We ran r2SCAN+D3(BJ) on CH2ClF (space group P2_1, no. 4) (external pressure of 1 GPa) and found that its theoretical minimum direct energy gap is 6.654 eV.